HfO2 [Pca21], (100) surface, 10.4 Å film
functional: LDA
remark: doubtful: it includes the strain energy of another functional's geometry
surface energy: 2.04 J/m²

SiTiN2 [#166], substitutional molybdenum on the titanium site, 1 of 7 replaced
functional: PBE
substitution energy: 2.33 eV